First-principles data

## orthorhombic Sc₆IrAl₅ (#65), iridium-193 Mössbauer spectra
r2SCAN results
Ir IS vs. Ir metal: 1.23 mm/s

## YScIrAg (F-43m), 193Ir Mössbauer spectrum
r2SCAN results
Ir IS vs. Ir metal: 1.84 mm/s
ΔEQ(Ir): 0.00 mm/s